Calculated properties

| formula | case | method | remark | result |
|---|---|---|---|---|
| amorphous InGaZnO4 (a-InGaZnO4) | In atom (bonded to 5 O; 3.99 Å from the defect) at interstitial H (charge +1; as a hydroxyl; nearest metals Zn at 2.2 Å, Zn at 2.4 Å, Zn at 2.7 Å, In at 2.7 Å and In at 2.9 Å) | HSE06 on r2SCAN geometries | such values missed their lab check, which had only other elements; a learned potential made the glass | indium-115 quadrupolar coupling C_Q 281 MHz |
| a-InGaZnO (In:Ga:Zn = 2:1:1) | In atom (with a share of the trapped electrons; neighbours O at 2.11, 2.20, 2.28 and 2.28 Å; nearest metal In at 2.91 Å; 2.24 Å from the defect) at an O vacancy (charge 0; the missing O was bonded to 4 In; nearest metals In at 1.9 Å, In at 2.2 Å, In at 2.6 Å, In at 2.7 Å and Zn at 3.2 Å) | LAK on r2SCAN geometries | such values missed their lab check, which had only other elements; a learned potential made the glass | indium-115 quadrupolar coupling C_Q -195 MHz; η (EFG) 0.32 |